r2SCAN meta-GGA predicts that a bromine dopant on a tellurium site (site 4 of 4) in Mo4SSe3Te4 (P3m1) (1 in every 12 substituted) (remark: doubtful: it includes the strain energy of another functional's geometry) has a ΔE_sub of 0.60 eV.
DFT (PBEsol) gives a (100) slab of LaIrSi3 (I4mm) (film thickness 4.3 Å) a specific surface energy of 1.52 J/m2.